With DFT (LDA), we obtain for MoCoAl₁₀ in R3̄ (uniaxial strain ∥ [11̄00]: -0.5%) a mean transverse strain of 0.162 %.